Simulation summary

RuCd2C6N6 (P-31m), As replacing N (As(N)), with 5.56% arsenic; GW (G0W0 from HSE06); computed max. energy gap near EF 4.163 eV; computed ε(lowest unoccupied) − ε(highest occupied) 4.163 eV
Mo2S3Te (Pmc2_1), neutral Mo antisite on the Te site (Mo(Te)), 24-atom host supercell; HSE06; computed max. energy gap near EF 1.004 eV; computed ε(lowest unoccupied) − ε(highest occupied) 1.004 eV; total spin magnetic moment of the cell 2 μB; max. atomic spin moment ms 2.297 μB
YAlO3 (Pnma), In replacing Al (In(Al)), with 25% indium; r²SCAN+rVV10; computed max. energy gap near EF 5.719 eV; computed ε(lowest unoccupied) − ε(highest occupied) 5.719 eV
BaZrAs2O8 (C2/m), Sn replacing As (Sn(As)), 1 out of 8; PBEsol; computed max. energy gap near EF 3.074 eV; computed ε(lowest unoccupied) − ε(highest occupied) 0.662 eV